crystal; space group; case; theory; remark; top optical phonon [cm-1]
CaAlAg4; F-43m; -; MACE-MPA-0 (machine-learned potential); without LO-TO splitting; 211
tetragonal PdNiSn4; P4/mmm; -; MACE-MPA-0 (machine-learned potential); without LO-TO splitting; 156
tetragonal BaScGeF; P4/nmm; on the lattice of BaAlGeF; DFT (PBEsol); without LO-TO splitting; 284
tetragonal RaAuSeF; P4/nmm; -1% biaxial strain in the (110) plane; PET-MAD-S 1.6 (machine-learned potential); without LO-TO splitting; 234